First-principles data

1. MoSi (space group P4/nmm), on the lattice of MoAl: r²SCAN-L computed band gap 0.00 eV
2. tetragonal InZn2LiSe4 (space group No. 121): DFT (PBEsol) hole effective mass (harmonic mean over directions) 0.313 m_0, Hill-averaged shear modulus GH 19.81 GPa, Young's modulus (Voigt–Reuss–Hill average) 52.21 GPa, c11 62.17 GPa, c12 39.44 GPa
3. orthorhombic AlIn2BN4 (space group No. 38): DFT-LDA formation energy -0.58 eV per atom
4. cubic VTi (space group No. 221): DFT (PBEsol) (remark: not the ground state; doubtful) electronic DOS in a window of about ±0.2 eV centered on the Fermi energy 2.203 states/eV per atom, avg. Fermi velocity vF 3.166 10⁵ m/s
5. Co3GeAl2 (space group P4/mmm): SCAN electronic DOS in a window of about ±0.2 eV centered on the Fermi energy 0.343 states/eV per atom, DOS spin polarization near EF 47.41 %, largest on-site spin moment 0.712 μB
6. monoclinic SnSi4Ge2C (space group No. 8), -1.5% biaxial strain parallel to (001): PET-OMat-S (machine-learned potential) lowest optical-branch frequency at the BZ center (negative for an imaginary mode) 54.98 cm-1
7. Na2LaO6I (space group R-3), -2% biaxial strain in the (11-20) plane: hybrid DFT (HSE06) computed direct band gap 4.724 eV
8. tetragonal GaIrCa2N (space group No. 123): vdW-DF-cx cell volume per atom 18.7 Å³/atom
9. rhombohedral GaTi2C (space group No. 160): DFT (r2SCAN) ρ(300 K) 15.1 μΩ·cm
10. tetragonal PdPtSi4 (space group No. 123), external pressure of 10 GPa: OFR2 cell volume per atom 15.0 Å³/atom
11. monoclinic Ge2P3N (space group No. 4): optB88-vdW formation energy 0.13 eV per atom
12. trigonal Zn2HgMgTe4 (space group No. 156): TASK me* 0.14 m_0
13. MgIn2SnN4 (space group I-42m): DFT (PBEsol) hole effective mass (harmonic mean over directions) 0.128 m_0, Hill-averaged shear modulus GH 55.64 GPa, Young's modulus (Voigt–Reuss–Hill average) 146.3 GPa, c11 170.5 GPa, c12 109.7 GPa
14. cubic HgMg3Te4 (space group No. 215), external pressure of 6 GPa: B1WC computed band gap 2.25 eV
15. hexagonal PdTiSi (space group No. 187): PET-OMAD-S (machine-learned potential) Hill-averaged shear modulus GH 60.32 GPa, Young's modulus (Voigt–Reuss–Hill average) 160.5 GPa, c11 284.6 GPa, c12 165.5 GPa, c13 115.0 GPa, c33 159.0 GPa
16. hexagonal BP (space group No. 187), under uniaxial strain of -3% in the [1-100] direction, other dimensions fixed: GFN1-xTB (tight binding) lowest optical-branch frequency at the BZ center (negative for an imaginary mode) -290.9 cm-1